According to r2SCAN+rVV10, wurtzite AlN containing 25 at.% indium relative to total cations (stress-free, one quasi-random Al36In12N48 cell) has a density of 4.549 g/cm³, an effective polar phonon frequency (perpendicular to c) of 608 cm-1 and an effective polar phonon frequency (along c) of 563 cm-1.
At the transition-state theory on optB88-vdW//r2SCAN+rVV10 level, the reaction [C4H7O]* + Mo(PhEt)2 → [C4H7O]Mo(PhEt)* + PhEt (Mo(PhEt)2 = bis(ethylbenzene)molybdenum) at a full inhibitor layer of butanal (bound by butanal → C4H7O* + ½ H2; 5.6 per nm²) on clean TiN(100) (1.78 nm² cell, gas at 10 Pa) (remark: not checked against measurements; a higher saddle may lie on the way; from a constrained structure, not a true saddle; its electronic state is in doubt; with estimated vibrations) shows a Arrhenius activation energy of the reaction from the adsorbed state (250 °C) of 4.64 eV, a log10 of the rate constant of the reaction from the adsorbed state in s⁻¹ (250 °C) of -31.9 and a log10 of the reverse rate constant in s⁻¹ (250 °C) of -4.1.
According to PBE0-D3(BJ), gaseous SiMe2(OMe)2 has a Si-C distance (centre to ligand) of 1.856 Å, a Si-O distance (centre to ligand) of 1.648 Å, an intrinsic atomic orbital charge on the central Si of 1.55 e and a Bader charge on the central Si of 3.07 e.
At the r2SCAN+rVV10 level, t-phase Hf0.5Zr0.5O2 (P42/nmc) with 3.12% Ca (cation-site basis) and 1.56% compensating O vacancies (O-site basis) (clamped to the polar phase's (001) plane at -1% biaxial strain, in its own lowest orientation, one quasi-random Zr16Hf15CaO63 cell) (remark: this method missed its lab check) shows an energy relative to the polar Pca21 film of 36.6 meV per formula unit.
At the LDA level, lutetium- and tantalum-codoped HfO2, space group Pbcn (No. 60), cation-site fractions 6.25% Lu and 6.25% Ta (stress-free, one quasi-random Hf28Lu2Ta2O64 cell) (remark: not checked against measurements) shows a calculated band gap (counting any defect levels) of 4.20 eV.
According to PBEsol, the 180° domain wall on (10-10) in wurtzite ZnS (the zigzag inversion boundary IDB*, at -4% biaxial strain across the polar axis) (remark: not checked against measurements) has a wall energy of 206.1 mJ/m², a barrier for the whole wall to move one step of 357.0 mJ/m² and a change in polarization across the wall of 144.9 μC/cm².
At the ωB97M-V//ωB97X-D3(BJ) level, the gas-phase ion-pair formation e⁻ + ReH2 → ReH⁺ + H⁻ + e⁻ (remark: not checked against measurements; a ground state's spin is unsure) shows a thermochemical threshold energy at 0 K of 9.33 eV.
At the transition-state theory on r2SCAN+rVV10 level, a single Mo adatom at a close-packed step of Cu(100) (remark: this method missed its lab check on barriers; the adatom is metastable, as it's lower once it enters or rearranges the surface) shows a rate per path of descending the step by a hop (25 °C) of 0.069 s⁻¹, a rate per path of descending the step by a hop (100 °C) of 39 s⁻¹, a rate per path of descending the step by a hop (250 °C) of 53000 s⁻¹ and a rate per path of descending the step by a hop (400 °C) of 2.9e+06 s⁻¹.
At the r2SCAN ΔSCF level, the C(O) defect in monoclinic HfO2 (No. 14) (charge +4, on the O site with 3 Hf at 2.04 to 2.14 Å, atom: O with 1 C at 1.31 Å and 3 Hf at 2.22 to 2.59 Å, 1.3 Å from the defect) (remark: such values missed their lab check) shows a core-level O 1s binding-energy shift (relative to the same site in the perfect crystal) of 4.04 eV, a core-level O 1s binding-energy shift (relative to the mean over O's sites in the perfect crystal) of 3.80 eV, an initial-state part of the O 1s shift (relative to the same site in the perfect crystal) of 3.70 eV and a final-state (screening) part of the O 1s shift (relative to the same site in the perfect crystal) of 0.34 eV.
According to r2SCAN, the Va(Ge)–F(O) pair in rutile GeO2 (No. 136) (charge -3, atom: Ge with 5 O at 1.74 to 1.95 Å and 1 F at 1.90 Å, 1.9 Å from the defect) has a Bader charge of Ge (ground state) of 2.60 e and a change in the Bader charge of Ge (from the perfect crystal) of 0.02 e.
At the scalar-relativistic CCSD(T) level, a free pair of neutral tin and gold atoms (lowest electronic state found, classical scattering by the repulsive part of the potential, by centre-of-mass energy) (remark: not checked against measurements) shows a momentum-transfer cross section (at 100 eV) of 5.77 Å² and a momentum-transfer cross section (at 300 eV) of 3.83 Å².
According to LC-ωPBE-D3(BJ)/SMD//B3LYP-D4, the aqueous oxidation of the Si-Si bond of Si(SiH3)(OH)2-SiH3 (a cluster model of silicon) by H2O2 with F⁻ (3 further explicit waters, etchant at 1 mol/L, its parts already together, multistep oxidation) (remark: this method missed its lab check) has a Gibbs energy of the reactant complex relative to the separated reactants (25 °C) of 10.5 kJ/mol, a Gibbs energy of the intermediate relative to the separated reactants (adduct, 25 °C) of 57.7 kJ/mol, a Gibbs energy of the second transition state relative to the separated reactants (Si-O forms, Si-Si breaks, O-O breaks and 2 H transfers, 25 °C) of 79.1 kJ/mol and a Gibbs energy of the product complex relative to the separated reactants (25 °C) of -528.2 kJ/mol.